Computed values

r²SCAN run on BaP2TeO8 in C2/m finished: b-axis hole mass mh,b = 1.4 m₀, hole effective mass along a = 3.3 m₀
r²SCAN run on MgNi6Zn6 in Immm finished: C_abs/V of a small sphere in water (400–700 nm) = 20 μm²/μm³, C_abs/V of a small sphere in water (700–1350 nm) = 3.7 μm²/μm³
r²SCAN run on Mo2 Na1 O8 Pu1 in I-4 finished: cell volume per atom = 13 Å³ per atom
r²SCAN+rVV10 run on orthorhombic rhodium(VI) fluoride finished: average volume of rhodium atoms by Bader partitioning = 8.8 Å^3, average volume of fluorine atoms by Bader partitioning = 13.5 Å^3
r²SCAN run on Al1 Na1 P3 Sr2 in C2/m finished: avg. Bader charge (Na) = 0.82 e, avg. Bader charge (Sr) = 1.44 e, avg. Bader charge (Al) = 2.11 e, avg. Bader charge (P) = -1.93 e
HSE06 run on RbMnBr3 in P63/mmc finished: computed electronic band gap = 4.6 eV
HSE06 run on Ra2NiCoS4 in P4mm finished: computed electronic band gap = 1.4 eV
r²SCAN run on Pd8 Sc3 Sn4 Y1 in R-3m finished: ρλ product along the least favorable axis = 21.1 ×10⁻¹⁶ Ω m²
r²SCAN+rVV10 run on Cd1 Cs3 I4 N1 O3 in Pnma finished: density of states effective mass for electrons = 6.0 m₀, effective density of states for electrons at room temperature = 3.6e+20 per cm³, splitting between the lowest and second-lowest conduction bands = 0.00 eV, effective mass of a hole (m*h) = 3.2 m₀, density of states effective mass of holes = 2.9 m₀, 300 K effective density of valence-band states NV = 1.2e+20 per cm³
r²SCAN run on Ag2 Au3 Sr1 in P6/mmm finished: first-neighbor distance r(Ag–Au) = 2.83 Å, first-neighbor distance r(Sr–Ag) = 3.27 Å
r²SCAN run on Al1 Li4 Mg1 Pt2 in P-4m2 finished: 5d-projected electron count per Pt site in the occupied bands = 9.4, Pt 5d-band center vs. EF (occupied states) = -3.33 eV, 3p-projected electron count per Al site in the occupied bands = 2.6, Al 3p-band center vs. EF (occupied states) = -3.04 eV
r²SCAN+rVV10 run on C14H16Ag2F6N6O8S2 in C2/m finished: energy spacing of the two uppermost valence bands = 0.02 eV
r²SCAN+U shifted to the HSE06 gap run on F7 O5 V4 in P1 finished: long-wavelength refractive index = 1.89, ion-clamped dielectric constant = 3.56, refractive index at a wavelength of 589 nm = 1.94, zero-frequency electronic birefringence Δn(0) = 0.088, birefringence value (Δn) at λ = 589 nm = 0.090, Abbe number = 20
r²SCAN+rVV10 run on Al1 As2 Ba1 in Immm finished: ΔHf = -0.9 eV/atom
r²SCAN run on Zr2RuZn3 in R-3m finished: average volume of zirconium atoms by Bader partitioning = 15.7 Å^3, average volume of ruthenium atoms by Bader partitioning = 21.2 Å^3, average volume of zinc atoms by Bader partitioning = 15.1 Å^3
r²SCAN run on Mn1 S4 Zr2 in Cm finished: bulk modulus B = 60 GPa